Crystal & Space group & System & Theory & Calculated largest eigenvalue gap in the neighborhood of the Fermi level [eV] & Calculated HOMO-LUMO energy gap ΔE$_{HL}$ [eV] & measured \\
\hline
ZnGeN$_{2}$ & R$\bar{3}$m & Ge$_\text{Zn}^{×}$, 28-atom cell & HSE06@PBE & 0.899 & 0.899 & ZnGeN2 (Pna21): band gap 3.4 eV (vapor-liquid-solid grown, photoluminescence) \\